Simulation summary

crystal & space group & case & measured & method & remark & result \\
\hline
In2Ga2AsSb3 & Amm2 & neutral As-on-Sb antisite (site 1 of 2), 32-atom cell, from the pure elements & - & HSE & doubtful: it includes the strain energy of another functional's geometry & defect formation energy -0.30 eV \\
cubic perovskite BaFeO$_{3}$ & - & In$_{Fe}$ defect, 1 in 8 & - & r²SCAN & - & lattice constant a 3.968 Å; mean distance from the doped site to its 6 nearest neighbours 2.142 Å; change in volume per atom 2.271 % \\
Ac4CoCl5 & Immm & - & - & r²SCAN & - & density of states within about 0.2 eV of the Fermi level 0.407 states/eV per atom \\
In2Al2PSb3 & Cm & - & - & BEEF-vdW & doubtful: it includes the strain energy of another functional's geometry & energy of formation -0.15 eV/atom \\
LuH2O2Cl & Pnma & P substituting for O (site 1 of 2), 1 in 16 & - & r²SCAN & doubtful: the result may have an error that comes from the set-up or the analysis & largest spin moment on one atom 0.103 μB \\
ZrSnO$_{4}$ & I-4m2 & (100) facet, 9.9 Å film & - & HSE & - & computed band gap 4.05 eV \\
Rb$_{2}$AuBi & Cmcm & - & - & GGA-PBEsol & - & energy of formation -0.38 eV/atom \\
Zr$_{2}$Co$_{2}$Au & P4/mbm & neutral Va$_{Zr}$ defect, 30-atom cell & - & r²SCAN & - & spin polarisation near the Fermi level -8.48 %; largest spin moment on one atom 1.331 μB \\
La2InGe2 & P4/mbm & - & - & r²SCAN & - & density of states within about 0.4 eV of the Fermi level 0.440 states/eV per atom \\
BaIrGa2 & P63/mmc & Pb substituting for Ga, 1 in 16 & - & HSE & - & density of states within about 0.4 eV of the Fermi level 0.479 states/eV per atom \\
HfGaAl & P4/nmm & - & - & r²SCAN & - & density of states within about 0.4 eV of the Fermi level 0.379 states/eV per atom \\
A15 Mo$_{3}$Ir & - & Pd$_{Ir}$ defect, 1 in 8 & - & r²SCAN & - & substitution energy 0.87 eV \\
SnGe$_{13}$C$_{2}$ & Cm & - & - & r²SCAN & - & lattice constant a 6.730 Å; lattice constant b 3.886 Å; lattice constant c 25.61 Å \\
B2 TiCo & Pm-3m & Bi$_{Co}$ defect, 1 in 16 & - & r²SCAN & - & lattice constant a 3.026 Å; mean distance from the doped site to its 8 nearest neighbours 2.771 Å; change in volume per atom 3.868 % \\
IrRh$_{2}$CoAl$_{4}$ & R-3m & (11-20) facet, 10.4 Å film & - & GGA-PBEsol & - & density of states within about 0.2 eV of the Fermi level 0.513 states/eV per atom \\
BaSrLaO$_{3}$ & C2/c & - & - & MACE-MPA-0 (machine-learned potential) & - & energy of formation -2.79 eV/atom \\
FeAl6 & Cmcm & Zn substituting for Al (site 2 of 3), 1 in 24 & - & GGA-PBEsol & - & substitution energy -0.08 eV \\
Zn$_{3}$Hg$_{3}$Se$_{4}$Te$_{2}$ & Cm & - & - & GGA-PBEsol & - & energy of mixing from Hg3Se2Te and Zn3Se2Te in the P31m structure 15.51 meV/atom \\
Th$_{2}$N$_{2}$Se & P-3m1 & (11-20) facet, 6.0 Å film & - & r²SCAN & - & surface energy 1.23 J/m2 \\
Pt$_{3}$Cu & R-3m & - & - & r²SCAN+SOC & doubtful: it includes the strain energy of another functional's geometry & energy of formation -0.08 eV/atom \\
VO & - & (11-20)-oriented slab, about 9 Å thick & - & LDA & - & work function 3.64 eV \\
Ca$_{2}$MgPt$_{2}$ & Immm & - & - & MGGAC & - & computed band gap 0.00 eV \\
Pd$_{5}$ZnSe & P4/mmm & Cl$_{Se}$ defect, 1 in 4 & - & r²SCAN & - & lattice constant a 3.950 Å; lattice constant c 7.046 Å; mean distance from the doped site to its 8 nearest neighbours 2.592 Å; change in volume per atom 0.453 % \\
GeBi$_{4}$Te$_{7}$ & P-3m1 & - & band gap = 0.21 eV (electrical resistivity) & LDA & - & computed widest gap near the Fermi level 0.434 eV; computed gap between filled and empty levels 0.434 eV \\